First-principles data

When monoclinic Rb$_3$InS$_3$ (No. 12) is calculated with r2SCAN and r2SCAN+rVV10, the electronic contribution to the dielectric constant is 3.38, the ε$_{ionic}$ is 3.54, the refractive index is 1.84, the optical anisotropy Δn is 0.131, the reflectivity below the band gap is 0.087 and the α$_e$ is 24.6 Å³ per formula unit.
When monoclinic Hf(H$_2$PO$_4$)(PO$_4$)·2H$_2$O (No. 4) is calculated with r2SCAN and r2SCAN+rVV10, the electronic contribution to the dielectric constant is 2.46, the ε$_{ionic}$ is 4.36, the refractive index is 1.57, the optical anisotropy Δn is 0.052, the reflectivity below the band gap is 0.049 and the α$_e$ is 16.5 Å³ per formula unit.
We ran r2SCAN on arsenopyrite-type RhP2 (P21/c) and found that its electronic contribution to the dielectric constant is 19.2, its ε$_{ionic}$ is 5.95, its refractive index is 4.38, its optical anisotropy Δn is 0.125, its reflectivity below the band gap is 0.394 and its α$_e$ is 9.29 Å³ per formula unit.
We ran r2SCAN and HSE06 on triclinic Rb$_2$Cu(H$_2$P$_2$O$_7$)$_2$·2H$_2$O (No. 2) and found that its electronic contribution to the dielectric constant is 2.26, its ε$_{ionic}$ is 2.91, its refractive index is 1.50, its optical anisotropy Δn is 0.041, its reflectivity below the band gap is 0.040 and its α$_e$ is 26.7 Å³ per formula unit.